Compound  Space group  System  Functional  Band gap in PBEsol [eV]
orthorhombic MnNi5  Cmmm  compare: mixture  PBEsol  0.00